| crystal | symmetry | method | result |
|---|---|---|---|
| HfZnGa | Imma | DFT (r2SCAN) | N(E_F) 0.48 per eV per atom |
| Ba₂CaSe₃ | P-3m1 | r2SCAN+rVV10 | distance to the convex hull 37 meV per atom; E_coh 4.80 eV atom⁻¹; calculated density 4.71 g cm⁻³ |
| Rb₄Mn₃Cl₁₀ | I4/mmm | r2SCAN+U+rVV10 | net magnetic moment μ 0.00 μ_B/atom |
| ScTi₂ | Pmmn | DFT (r2SCAN) | average atomic basin volume of scandium from Bader analysis 14.0 Å3; average atomic basin volume of titanium from Bader analysis 22.4 Å3 |